Simulation summary

Within r2SCAN with a full core hole, an O atom (neighbours In at 2.12 Å (which has 6 O), In at 2.14 Å (5 O), In at 2.15 Å (6 O)) in reduced-density amorphous InGaZnO4 (ρ = 5.24 g cm⁻³) (quenched structure 8, no defects, broadening of 1 eV, energy axis shifted so the ZnO peak matches experiment) (remark: not checked against measurements; a learned potential made the glass) is found to have a X-ray absorption cross-section σ at O K-edge peak 1 of 2 of 0.93 Mb and a maximum cross-section σ_max of O K-edge absorption peak 2 of 2 of 0.97 Mb.